Simulation summary

We ran r²SCAN on InAs (F-43m) (in shear on (110) along [1-10], other stresses relaxed) and found that its shortest interatomic distance d(In–As) at the highest stress for pairs that were neighbours before straining is 2.68 Å and its maximum In–As bond length at peak stress (bonds as defined in the unstrained crystal) is 2.69 Å.